Simulation summary

HgCd$_{3}$Se$_{2}$Te$_{2}$ (space group #156); SevenNet-l3i5+D3(BJ) (machine-learned potential); min. optical phonon freq. at Γ (imag. as negative) 16.33 cm⁻¹